Computed values

When the reaction Al* + 3 F* + HNMe2(g) → Al vacancy + AlF2(NMe2)(g) + HF(g) at a top Al atom (originally bonded to 5 F) on α-AlF3(11-20) (1.39 nm² cell) is calculated with r2SCAN+rVV10 (remark: this method missed its lab check on which materials etch), the energy of the overall reaction per atom removed is 5.17 eV. We ran ωB97M-V/SMD//B3LYP-D4 on the aqueous cleavage of the Si-O bond of SiF3-OSi(OH)3 (a cluster model of SiO2) by OH⁻ with N(CH3)4⁺ (3 further explicit waters, etchant at 1 mol/L, its parts already together, associative path) (remark: this method missed its lab check) and found that its free energy of activation ΔG_act (25 °C, max. rise from reactants or any prior minimum) is 69.3 kJ mol⁻¹ and its base-10 logarithm of the per-bond Eyring rate in s⁻¹ at 25 °C and a pre-associated etchant concentration of 1 mol L⁻¹ is 0.7. When the aqueous cleavage of the Si-Si bond of SiH(OH)-SiH2 in the ring SiH(OH)(SiH2)3 (a cluster model of amorphous silicon) by water (3 further explicit waters, in pure water, direct path with no adduct) is calculated with r2SCAN-D4/SMD//B3LYP-D4 (remark: this method missed its lab check), the Gibbs free energy of the reactant complex relative to the separated reactants at 25 °C is 12.4 kJ mol⁻¹, the Gibbs energy change ΔG at 25 °C on going from the separate reactants to the first transition state (in which Si–O forms, Si–Si breaks and H is transferred) is 61.7 kJ mol⁻¹, the free energy at 25 °C of the bond-cleaved intermediate with a new group on the centre, relative to the isolated reactants is 15.1 kJ mol⁻¹, the G_rel of the 2nd TS (2 H transfers, T = 25 °C, zero at isolated reactants) is 14.4 kJ mol⁻¹ and the G(product complex) − G(separated reactants) at 25 °C is -123.0 kJ mol⁻¹. When the band of the O-H stretch of weakly hydrogen-bonded OH bonded to two Al (the higher in wavenumber of 2 such; one mode per cell) at the reacting site after the step O-H* + SiMe2(NMe2)2 → O-SiMe2(NMe2)* + HNMe2 on hydroxylated α-Al2O3(0001) slab bearing 15.3 bridging OH per square nanometer of surface (1.4 nm² cell) is calculated with r2SCAN+rVV10 (remark: the product may have lower forms), the average length of the stretching bonds is 0.955 Å, the Cartesian interatomic force constant along the bond is 51.5 eV/Å² and the hydrogen-bonded H···C separation is 2.26 Å.